Simulation summary

When a dilute Tl solute in TaVB$_3$ in Cmcm is calculated with r²SCAN, the heat of solution of thallium on the vanadium sublattice is 5.52 eV, the V-site substitutional solution enthalpy of Tl at solute saturation is 5.52 eV and the relaxation volume of Tl on the V site is 9.2 Å³.